Simulation summary

Crystal & Theory & Remark & Result \\
\hline
amorphous Zn-Zr-Ge-O (cation ratio Zn:Zr:Ge = 78:13:9) & r²SCAN+rVV10 & a learned potential made the glass & mass density 5.491 g/cm3; Young's modulus E 98.849 GPa; cation coordination number (mean) 4.507; mean bond length ⟨d⟩ 1.993 Å; energy of formation -1.955 eV/atom \\
amorphous aluminum boron phosphorus oxide (Al0.52B0.35P0.13O1.63) & r²SCAN+rVV10 & a learned potential made the glass & mass density 2.505 g/cm3; Young's modulus E 79.264 GPa; cation coordination number (mean) 3.912; mean bond length ⟨d⟩ 1.645 Å; energy of formation -2.843 eV/atom \\
amorphous Se-Si-Ge (33 at.% Si and 32 at.% Ge, balance Se) & r²SCAN+rVV10 & a learned potential made the glass & mass density 4.026 g/cm3; Young's modulus E 51.496 GPa; average number of nearest neighbors per atom 3.300; mean bond length ⟨d⟩ 2.397 Å; energy of formation -0.062 eV/atom \\
amorphous Se-As-Ga-Ge (28 at.% As, 12 at.% Ga and 11 at.% Ge, balance Se) & r²SCAN+rVV10 & a learned potential made the glass & mass density 4.65 g/cm3 \\
a-Ta$_{20.9}$Si$_7$Al$_{2.4}$O$_{69.7}$ & r²SCAN+rVV10 & a learned potential made the glass & mass density 5.99 g/cm3 \\
amorphous Se-As (5 at.% As, balance Se) & r²SCAN+rVV10 & a learned potential made the glass & mass density 4.213 g/cm3; Young's modulus E 11.531 GPa; average number of nearest neighbors per atom 2.044; mean bond length ⟨d⟩ 2.365 Å; energy of formation 0.078 eV/atom \\
amorphous Sb-Ge-Te-Se (26 at.% Ge, 24 at.% Te and 21 at.% Se, balance Sb) & r²SCAN+rVV10 & a learned potential made the glass & mass density 5.481 g/cm3; Young's modulus E 26.707 GPa; average number of nearest neighbors per atom 2.883; mean bond length ⟨d⟩ 2.686 Å; energy of formation -0.012 eV/atom \\
amorphous tantalum niobium bismuth oxide (Ta0.51Nb0.4Bi0.09O2.41) & r²SCAN+rVV10 & a learned potential made the glass & mass density 5.919 g/cm3; Young's modulus E 63.481 GPa; cation coordination number (mean) 5.483; mean bond length ⟨d⟩ 1.981 Å; energy of formation -2.825 eV/atom \\